First-principles data

Task: estimate the rVV10 result for C5H5N3O in No. 2 (P = 6 GPa) (remark: without LO-TO splitting).
Answer: highest optical phonon frequency at Γ 3442 cm-1

Task: estimate the PET-OMat-S (machine-learned potential) result for TiVPd10 in No. 12 (remark: without LO-TO splitting).
Answer: highest optical phonon frequency at Γ 230 cm-1

Task: estimate the PET-MAD-S 1.6 (machine-learned potential) result for AuCu3 in No. 129 (remark: without LO-TO splitting).
Answer: highest optical phonon frequency at Γ 236 cm-1

Q: What does PET-OMat-S (machine-learned potential) give for MgWO4 in I41/a (remark: without LO-TO splitting)?
A: The highest optical phonon frequency at Γ is 839 cm-1.
In the lab, MgWO4 (wolframite, P2/c) shows a highest zone-centre phonon of 916.8 cm⁻¹ (highest Raman-active mode (Ag); infrared modes not listed, Raman spectroscopy).

Q: What does PET-MAD-S 1.6 (machine-learned potential) give for Pb3Zn2Te5 in No. 166 (remark: without LO-TO splitting)?
A: The highest optical phonon frequency at Γ is 125 cm-1.

Task: estimate the MACE-MPA-0 (machine-learned potential) result for ordered AlTa0.75Nb0.25O4 in No. 5 (remark: without LO-TO splitting).
Answer: highest optical phonon frequency at Γ 847 cm-1

Q: What does PBEsol give for ZnHf4In5 in No. 123 (remark: without LO-TO splitting)?
A: The highest optical phonon frequency at Γ is 167 cm-1.

Task: estimate the MACE-MPA-0 (machine-learned potential) result for Cu2Bi2SnO4SeS in No. 63 (remark: without LO-TO splitting).
Answer: highest optical phonon frequency at Γ 528 cm-1